Computed values

Calculations on the (001) surface plane of titanium nitride (10.6 Å film) with r2SCAN yield a N(E) within ~0.2 eV of E_F of 0.418 states/eV per atom.

Calculations on the (10-10) surface of MoN [P63/mmc] (4.9 Å film) with PBE yield a N(E) within ~0.2 eV of E_F of 0.527 states/eV per atom.